According to r2SCAN+rVV10, monoclinic Na2CeGeTe4 (No. 10) has an E_form of -0.96 eV atom⁻¹. According to r2SCAN+U+rVV10, tetragonal KLiFeBr4 (No. 82) has an E_form of -1.34 eV atom⁻¹. According to r2SCAN+U, orthorhombic CaCo2O2(PO4)2 (No. 70) has an E_form of -1.99 eV atom⁻¹. At the r2SCAN+U+rVV10 level, NiFe2I6Br2 (P-3) shows an E_form of -0.27 eV atom⁻¹. At the r2SCAN+rVV10 level, monoclinic Na3PmAc2Te6 (No. 12) shows an E_form of -1.62 eV atom⁻¹. At the r2SCAN+rVV10 level, orthorhombic C17H11AuClN5Pt (No. 36) shows an E_form of 0.07 eV atom⁻¹. According to r2SCAN, orthorhombic Sc6Zn5Ge (No. 65) has an E_form of -0.48 eV atom⁻¹. According to r2SCAN, tetragonal Hf2Ni3PdAl2 (No. 115) has an E_form of -0.66 eV atom⁻¹. According to r2SCAN, tetragonal Pd4Au3Al (No. 139) has an E_form of -0.37 eV atom⁻¹. According to r2SCAN+rVV10, rhombohedral Tl4Ho3PuS8 (No. 166) has an E_form of -1.68 eV atom⁻¹. At the r2SCAN level, monoclinic Na3Ca2ReO6 (No. 12) shows an E_form of -2.28 eV atom⁻¹. According to r2SCAN+rVV10, LiTeO2Cl (P21/m) has an E_form of -1.44 eV atom⁻¹.